short-circuited TiN(111)/Hf$_{0.5}$Zr$_{0.5}$O$_2$(001)/TiN(111) capacitor with a polar Pca2_1 film and Ti-terminated electrodes, 8 cation planes thick, ordered alloy, rock-salt TiN strained to fit the film, abrupt single-domain model, polarization counted from cubic fluorite, with Nb in place of all the outermost cations and 1/2 O added for each outermost cation at its top interface, polarized toward the top interface by r²SCAN+rVV10 (remark: the same calculation in HSE06 missed its lab check) → n-type SBH (polarization away from the interface) 0.98 eV, φ$_{Bn}$ at the interface where P points from the film into the electrode 1.33 eV, hole barrier height for polarization directed away from the interface 3.64 eV, Φ$_p$ (P pointing toward the interface) 3.28 eV